Simulation summary

With rev-vdW-DF2, we obtain for a Ga-on-Cd substitution in CdHg2ZnTe4 in I-4 (1/4 substitution) (remark: doubtful: it includes the strain energy of another functional's geometry) a substitution energy of 0.6 eV.

Experiment gives In2O3 (Ia-3) an electron affinity of 4.5 eV. With AM05, we obtain for In2O3(0001) surface in P3121 (9.8 Å thick film) an E_vac − E_CBM of 6.2 eV.

With PBE, we obtain for a neutral Al vacancy defect (site 3 of 3) in h-TiAl2 (Ti-rich limit, 36-atom supercell) an E_form of 1.8 eV.

In the lab, Si0.5Ge0.5 (alloy, amorphous) shows an optical gap of 1.45 eV (film, hydrogenated a-Si,Ge:H, about 50 at.% Ge, glow discharge, Tauc plot). With r2SCAN, we obtain for the (10-10) surface of wurtzite SiGe in P63mc (6.8 Å film, hydrogen-capped) a calculated VBM–CBM gap of 1.3 eV.